La10Al4Ge11 in C2/m | r²SCAN | d$_{NN}$(Ge–Ge): 2.63 Å | distance between the nearest aluminum and germanium atoms: 2.72 Å | distance between the nearest lanthanum and germanium atoms: 3.13 Å
Sr$_{2}$Ga$_{3}$Al$_{4}$Ge in P-4m2, No. 115 | r²SCAN | distance between the nearest gallium and aluminum atoms: 2.55 Å | distance between the nearest aluminum and germanium atoms: 2.62 Å | distance between the nearest strontium and aluminum atoms: 3.41 Å
Ba$_{3}$PtIn$_{3}$ in C2/m, No. 12 | r²SCAN | distance between the nearest platinum and indium atoms: 2.79 Å | d$_{NN}$(In–In): 3.16 Å | distance between the nearest barium and platinum atoms: 3.34 Å | distance between the nearest barium and indium atoms: 3.55 Å
Ag$_{8}$In$_{2}$Sn in C2/m, No. 12 | r²SCAN | distance between the nearest silver and indium atoms: 2.87 Å | d$_{NN}$(Ag–Ag): 2.91 Å | distance between the nearest silver and tin atoms: 2.93 Å
La$_{2}$RuAu in P4/mmm, No. 123 | r²SCAN | distance between the nearest lanthanum and ruthenium atoms: 3.08 Å | distance between the nearest lanthanum and gold atoms: 3.28 Å
NbNi$_{3}$Ga$_{2}$ in P4/mmm, No. 123 | r²SCAN | distance between the nearest nickel and gallium atoms: 2.44 Å | distance between the nearest niobium and nickel atoms: 2.72 Å
RbHgCrF6 in P312 | r²SCAN+U | distance between the nearest chromium and fluorine atoms: 1.92 Å | distance between the nearest mercury and fluorine atoms: 2.31 Å | distance between the nearest rubidium and fluorine atoms: 2.82 Å
Pt6Cu2B in Fm-3m | r²SCAN | distance between the nearest platinum and boron atoms: 2.06 Å | distance between the nearest platinum and copper atoms: 2.82 Å
SrIrSb in Pnma, No. 62 | r²SCAN | distance between the nearest iridium and antimony atoms: 2.71 Å | distance between the nearest strontium and iridium atoms: 3.17 Å
K$_{2}$TiSb$_{2}$Se$_{6}$ in C2/m, No. 12 | r²SCAN+rVV10 | distance between the nearest titanium and selenium atoms: 2.59 Å | distance between the nearest antimony and selenium atoms: 2.82 Å | distance between the nearest potassium and selenium atoms: 3.24 Å
C6H16CoN10O8 in P-1 | r²SCAN+rVV10 | distance between the nearest cobalt and oxygen atoms: 2.07 Å
Ba$_{2}$CaAg$_{2}$CuF$_{14}$ in C2/c, No. 15 | r²SCAN | distance between the nearest copper and fluorine atoms: 1.88 Å | distance between the nearest silver and fluorine atoms: 2.05 Å | distance between the nearest calcium and fluorine atoms: 2.28 Å | distance between the nearest barium and fluorine atoms: 2.58 Å
La$_{2}$NpHfN$_{4}$ in P2/m, No. 10 | r²SCAN | distance between the nearest hafnium and nitrogen atoms: 2.25 Å | distance between the nearest neptunium and nitrogen atoms: 2.38 Å | distance between the nearest lanthanum and nitrogen atoms: 2.60 Å
VIBr$_{3}$ in Pmn2$_{1}$, No. 31 | r²SCAN+U+rVV10 | distance between the nearest vanadium and bromine atoms: 2.29 Å | distance between the nearest vanadium and iodine atoms: 2.50 Å
Mo$_{13}$O$_{33}$ in P1, No. 1 | r²SCAN+U | distance between the nearest molybdenum and oxygen atoms: 1.71 Å
C$_{9}$H$_{6}$Br$_{3}$N in P-1, No. 2 | r²SCAN+rVV10 | distance between the nearest carbon and hydrogen atoms: 1.08 Å | d$_{NN}$(C–C): 1.37 Å | distance between the nearest carbon and nitrogen atoms: 1.37 Å | distance between the nearest carbon and bromine atoms: 1.88 Å